{"compound": "trigonal AlYTeO₆", "space_group": "#149", "method": "r²SCAN", "mass density [g/cc]": 5.28, "energy relative to competing phases [meV/atom]": -11, "cohesive energy of the solid [eV/atom]": 5.60}
{"compound": "Ca4LaIr", "space_group": "I4/m", "method": "r²SCAN", "mass density [g/cc]": 3.60, "energy relative to competing phases [meV/atom]": -1, "cohesive energy of the solid [eV/atom]": 3.53, "electronic density of states at the Fermi level N(E_F) [per eV per atom]": 0.70}